First-principles data

PBEsol gives Nb$_2$AlC MAX phase (under biaxial strain of -4.5% in the (10$\bar{1}$0) plane, other dimensions fixed) a mean nearest-neighbor separation of 2.267 Å, a distance from niobium to the closest atom in its first coordination shell of 2.119 Å and a largest Nb–ligand distance in the first coordination shell of 2.147 Å.